Calculated properties

Nb substituting for Ti in TiMo₇ intermetallic in Cmmm (substitution level 1/4) was studied in DFT (PBEsol), where its energy of substitution equals 0.32 eV.
Within DFT (PBEsol), a (001) slab of Na₄IrO₄ (sodium iridium oxide) in I4/m (thickness t = 7.0 Å) is found to have an electron work function of 3.32 eV.
an Al₄BiAs₂Sb(112̄0) slab in R3m (thickness t = 10.7 Å) was studied in DFT (PBE), where its surface energy per unit area equals 0.47 J m-2.
Within DFT (PBEsol), a neutral H interstitial defect in VNbCN in P3m1 ((0001)-oriented, in-plane biaxial strain of -1.5%, supercell size 36 atoms) is found to have a largest host-atom relaxation distance of 0.048 Å.
SrZn₂Cu₃ intermetallic in P6/mmm was studied in DFT (PBEsol), where its mean atomic volume equals 16.3 Å³ per atom.
Mo₁₂IrRhNi₂ intermetallic in Fm3̄ was studied in DFT (PBE), where its mean atomic volume equals 15.0 Å³ per atom.
MnFe₂Ni₉ intermetallic in P4/mmm was studied in DFT (PBEsol), where its D(E) averaged from about 0.4 eV below to about 0.4 eV above EF equals 0.851 states/eV per atom, its spin polarization around the Fermi energy equals -34.04 % and its max. atomic spin moment ms equals 3.214 μB.
N substituting for O in tetragonal LaOCl (substitution level 1/8) was studied in SevenNet-l3i5+D3(BJ) (machine-learned potential), where its energy of substitution equals 5.20 eV.